LiInF4 (Pbcn) by DFT (r2SCAN) -> density ρ 4.75 g cm⁻³, energy relative to competing phases -23 meV atom⁻¹, cohesive energy E_c 4.20 eV/atom
SrLaCuCrO5 (C2/m, #12) by DFT (r2SCAN) -> density ρ 6.13 g cm⁻³, energy relative to competing phases 46 meV atom⁻¹, cohesive energy E_c 5.63 eV/atom
Fe4O5 (Cmcm, #63) by DFT (r2SCAN) -> density ρ 5.75 g cm⁻³, energy relative to competing phases 96 meV atom⁻¹, cohesive energy E_c 5.15 eV/atom, total density of states (TDOS) at E_F 0.23 per eV per atom
V3NF5 (Pmn21) by DFT (r2SCAN) -> density ρ 4.13 g cm⁻³, cohesive energy E_c 5.27 eV/atom